an O vacancy with added N near the interface of amorphous HfO2 on amorphous InGa3Zn2O8, 1.0 Å into the amorphous HfO2 from interface 1 by r²SCAN (remark: one site in one model; a metastable level in HSE06; includes a wider rearrangement of the stack; the same calculation in HSE06 missed its lab check) => +2/+1 trap level above the valence band edge of amorphous InGa3Zn2O8 1.48 eV, +1/0 trap level above the valence band edge of amorphous InGa3Zn2O8 1.42 eV
a-Al2O3/a-InGa3Zn2O8 interface with a nearby oxygen vacancy, 6.3 Å into the amorphous InGa3Zn2O8 from interface 1, at a site bonded to 1 Ga + 2 In + 1 Zn by r²SCAN (remark: one site in one model; one charge is only metastable; the glass itself may hold the carrier; a lower structure may be missing; the same calculation in HSE06 missed its lab check) => +2/0 trap level above the valence band edge of amorphous InGa3Zn2O8 2.19 eV